Computed values

Ti2P4Te in P-6m2, #187; LAK (remark: doubtful: it includes the strain energy of another functional's geometry); enthalpy of formation 0.03 eV/atom
MnTe in P63/mmc, +1.12% shear strain between [0001] and [11-20]; DFT-PBEsol (remark: doubtful); electronic density of states near the Fermi level (within about 0.2 eV) 0.342 states/eV per atom
K2HI in P4/mmm, at 1 GPa; DFT-PBEsol; a 3.837 Å; cell length c 7.615 Å; density 3.053 g cm⁻³; mean NN distance 3.249 Å
CdZn3O4 (cadmium zinc oxide) in Pm, #6, -3% biaxial strain parallel to (001); DFT-PBE (remark: doubtful: the gap is so narrow that the bands may be inverted); directionally averaged hole effective mass (harmonic mean) 0.218 m_0
Rh-Co-Ag compound RhCo4Ag in P-6, #174, +1.5% biaxial strain parallel to (10-10); DFT-PBE; cell length c 4.250 Å; density 9.544 g cm⁻³; mean NN distance 2.541 Å; shortest Rh nearest-neighbour distance 2.594 Å; first-shell Rh bond distance (max.) 2.681 Å; out-of-plane strain ε⊥ for the (10-10) orientation -1.295 %
Al3S4 in Fd-3m; DFT-PBE; calculated E_gap 0.00 eV
Nb3Cr2N5 (niobium chromium nitride) in C2/m, #12; DFT-HSE06; net spin moment 0.50 μB/atom
Ta2SiC in P4/mmm, #123; DFT-r2SCAN; mean atomic volume 14.0 Å3/atom
MoGeSi in I4mm, +1.2% biaxial strain in the (110) plane; DFT-PBEsol; electronic density of states near the Fermi level (within about 0.2 eV) 0.146 states/eV per atom; strain energy per atom 5.931 meV/atom; half-trace of the in-plane stress tensor (compression negative) 5.510 GPa
Mg14LiSbO16 in P4/mmm, #123; PBE0@PBE; calculated E_gap 2.94 eV
Ti3SiC4 in P-43m; SevenNet-l3i5 (machine-learned potential); lowest Γ-point phonon frequency excluding acoustic modes (imaginary reported as negative) 183.2 cm-1
Zr2InS3 (zirconium indium sulfide) in P-3m1, #164, constrained to the Zr2InSe3 lattice; TPSS; electronic density of states near the Fermi level (within about 0.2 eV) 0.547 states/eV per atom
Y3TiO6 in P-62m, -1% biaxial strain in the (0001) plane; MACE-MPA-0 (machine-learned potential); mean atomic volume 17.4 Å3/atom
Li5Sn7 in I4mm, on the lattice of Ir5Sn7; DFT-PBE; electronic density of states near the Fermi level (within about 0.4 eV) 0.364 states/eV per atom
LiRu3Si2 (lithium ruthenium silicide) in P6/mmm, #191; PW91; electronic density of states near the Fermi level (within about 0.2 eV) 0.992 states/eV per atom; degree of spin polarisation around EF 0.74 %; highest spin magnetic moment among all atomic sites 0.424 μ_B
manganese gallium nitride (Mn3GaN) in Pm-3m, #221; DFT-PBEsol; enthalpy of formation -0.43 eV/atom
Ca2HfSnO6 (calcium hafnium tin oxide) in Fm-3m, #225; DFT-PBE; mean atomic volume 13.6 Å3/atom
Hf-Ag-Cd compound Hf2AgCd in P4mm, #99, +1.5% biaxial strain parallel to (001); PET-OMAD-S (machine-learned potential); mean atomic volume 20.0 Å3/atom
MnZnSe2 (manganese zinc selenide) in C2/m, #12, -2% biaxial strain parallel to (001); DFT (LDA); highest spin magnetic moment among all atomic sites 4.437 μ_B
Al2SeS, 2D sheet; HSEsol; calculated E_gap 2.77 eV
NbZrSi2O8 in I-4; DFT-PBEsol (remark: doubtful); electronic density of states near the Fermi level (within about 0.4 eV) 0.244 states/eV per atom
zirconium titanate (ZrTiO4) in Cm, #8, -0.8% axial strain in the [010] direction; DFT (LDA); mean atomic volume 13.0 Å3/atom
GaVC2 (gallium vanadium carbide) in P3m1, #156, uniaxially strained by -2.25% along [0001], zero transverse strain; DFT-PBE (remark: doubtful); strain energy per atom 5.155 meV/atom
chalcopyrite CuGaSe2 in I-42d; DFT-PBE; lowest Γ-point phonon frequency excluding acoustic modes (imaginary reported as negative) 62.49 cm-1
zinc germanium arsenide (ZnGeAs2) in P-4m2, #115; DFT-PBEsol (remark: doubtful); electronic density of states near the Fermi level (within about 0.2 eV) 0.056 states/eV per atom
HfSTe, 2D sheet, -1.2% in-plane biaxial strain; DFT-PBEsol; electronic density of states near the Fermi level (within about 0.2 eV) 0.287 states/eV per atom; strain energy per atom 2.426 meV/atom; avg. in-plane σ2D (tension > 0) -0.680 N/m
Rb3CsI2Br2 in I4/mmm, #139; SevenNet-0 (machine-learned potential); C44 0.72 GPa; Poisson's ratio νH in the Hill approximation 0.387; speed of sound (longitudinal, polycrystalline) 2.143 km/s; vt (polycrystal) 0.921 km/s; θD from the mean sound velocity 83.90 K
perovskite MgGeO3 in Pnma, +0.5% biaxial strain in the (001) plane; DFT (LDA); strain energy per atom 0.635 meV/atom; half-trace of the in-plane stress tensor (compression negative) 2.251 GPa
CSiO4 in Imm2, #44; PBEsol+U (remark: doubtful); directionally averaged hole effective mass (harmonic mean) 1.515 m_0
GaAl2 in I4/mmm, +1.6% uniaxial strain along [100], other dimensions held; DFT-PBE (remark: doubtful: the k-mesh, or the interpolation on it, may be too coarse); electronic density of states near the Fermi level (within about 0.2 eV) 0.356 states/eV per atom; avg. Fermi velocity vF 13.21 10⁵ m/s
PZT 50/50 (Pb2ZrTiO6) in Pmm2, #25, +0.5% biaxial strain parallel to (100); DFT-PBEsol; first-shell O bond distance (max.) 2.110 Å; out-of-plane strain ε⊥ for the (100) orientation -0.389 %
Ir4GeSi3 in Pm, #6; DFT-PBE; electronic density of states near the Fermi level (within about 0.2 eV) 0.449 states/eV per atom